Computed values

When Cu₄S₃Se (P4̄m2, No. 115) is calculated with MACE-MPA-0 (machine-learned potential), the volume is 18.7 Å3/atom. We ran r2SCAN meta-GGA on NbMoW5 (Cm) (-3% biaxial strain in the (001) plane) and found that its volume is 15.7 Å3/atom.